Calculated properties

Crystal  Space group  System  Method  Result
Al2RuCu  Fm-3m  on the lattice of Ti2RuCu  r2SCAN meta-GGA  lowest optical phonon frequency at Γ (imaginary shown as negative) 119.3 cm⁻¹; electron-phonon mass enhancement parameter λ 0.443; average distance an electron travels between collisions at room temperature 7.449 nm
hexagonal Sc3Ru3Ge2Si  P-62m  -  r2SCAN meta-GGA  a 6.957 Å; lattice parameter c 3.383 Å; theoretical density 7.160 g/cm3; average nearest-neighbour interatomic distance 2.572 Å